HSE06 gives the (110) facet of Ca-La-Ni-Ga compound CaLa2Ni4Ga2 (C2/m) (7.6 Å film) an E_vac − EF of 2.79 eV. PBEsol predicts that Zn(Ga) in Mo3GaSe3 (molybdenum gallium selenide) (P63/m) (1 in 4) (remark: doubtful) has a substitutional energy of 0.44 eV. HSE06 gives Y substituting for Ta in LaTaO4 (Cmc21) (1 in 4) (remark: doubtful) a substitutional energy of 3.18 eV. PBEsol predicts that a (10-11)-cut slab of Na2Li2PbSb2 (sodium lithium lead antimonide) (about 8 Å thick (on the ordered crystal's own axes)) has a unit-cell edge length a of 4.920 Å, a lattice constant b of 17.11 Å, an average nearest-neighbor distance ⟨dNN⟩ of 2.853 Å and a separation of the outermost nuclei along the surface normal of 6.422 Å. r2SCAN gives the (110) surface of ZrTiSi4 (Pmma) (7.6 Å film) a density of states within about 0.2 eV of the Fermi energy of 0.335 states/eV per atom. HSE06 gives neutral Cd(Hg) (site 1 of 2) in CdHg2Zn3Se6 (cadmium mercury zinc selenide) (Pmm2) (24-atom cell) a theoretical largest energy gap near the Fermi level of 1.316 eV and a theoretical energy separation between the highest filled and lowest empty states of 1.316 eV. r2SCAN gives ordered InP0.5As0.5 (P4/mmm) a density of states within about 0.2 eV of the Fermi energy of 0.513 states/eV per atom and an average electron speed at the Fermi level of 6.580 10⁵ m/s. r2SCAN+rVV10 gives the Ta-Rh-Ni compound TaRhNi4 (F-43m) a formation energy from the elements of -0.29 eV atom⁻¹. optB88-vdW gives the Hf-Pd-Ni-Al compound HfPdNiAl (P-6m2) a density of states within about 0.4 eV of the Fermi energy of 0.568 states/eV per atom. HSE06 gives Mg3Ir2RhIn3 (P-62m) a theoretical bandgap of 0.00 eV. TM predicts that Ge2SbTe2Se (Pm) has a theoretical bandgap of 0.00 eV. PBEsol predicts that the (110) facet of Ta-Nb-Ru-Cu compound Ta2NbRu2Cu (P4mm) (8.5 Å film) has an E_vac − EF of 4.48 eV. PBEsol predicts that a neutral Cd-on-Zn antisite (site 5 of 5) in CdHgZn5Te7 (R3m) (42-atom cell) has a theoretical largest energy gap near the Fermi level of 0.482 eV and a theoretical energy separation between the highest filled and lowest empty states of 0.482 eV. HSE12s predicts that Ni5S8 (C2/m) has a theoretical bandgap of 0.00 eV. PBEsol predicts that neutral v(Hf) in ordered Hf0.5Zr0.5Zn (P4/mmm) (32-atom cell, from the pure elements) has a defect formation energy of 2.23 eV. PBEsol gives a neutral Ni vacancy in MgNiSi (I4/mmm) (30-atom cell) a density of states within about 0.4 eV of the Fermi energy of 0.452 states/eV per atom.